DFT results

Task: estimate the TPSS result for WSe3 in Pm-3m.
Answer: density of states within about 0.2 eV of the Fermi energy 0.720 states/eV per atom and mean Fermi velocity ⟨vF⟩ 5.737 10⁵ m/s

Q: What does vdW-DF2 give for InB3N4 in P-43m?
A: The electron effective mass is 0.79 m₀.

Q: What does PBEsol give for KBiTi2O6 in P4/mmm (pressure: 2.5 GPa)?
A: The cell volume per atom is 11.6 Å³/atom.

Task: estimate the PBEsol result for ZrOSe in F-43m.
Answer: a 5.928 angstrom, ρ 5.937 g cm⁻³ and mean nearest-neighbor separation 2.567 angstrom